{"compound": "ZnGaInO₄", "space_group": "P2/m", "system": "Ga self-interstitial (Gaᵢ), Ga and Zn ordered in rows, charge +2, spin 1/2, about Cs symmetry, nucleus: Zn with 5 O at 1.93 to 2.14 Å, 4.81 Å from the atom with the most spin, mean of 2 alike", "method": "HSE06", "remark": "this charge is never the stable one; the sign means little, as η is near 1", "⁶⁷Zn quadrupolar coupling constant C_Q [MHz]": 17.7, "quadrupole asymmetry parameter": 0.98}
{"compound": "ZnO", "system": "N–vacancy complex (N(O)–V(Zn)), charge -2, spin 1/2, about Cs symmetry, nucleus: Zn with 1 N at 1.90 Å and 3 O at 1.98 to 2.03 Å, 1.9 Å from the atom with the most spin, mean of 2 alike", "method": "r2SCAN on HSE06 geometries", "⁶⁷Zn quadrupolar coupling constant C_Q [MHz]": -22.2, "atomic spin population (Voronoi partitioning) [electrons]": 0.015}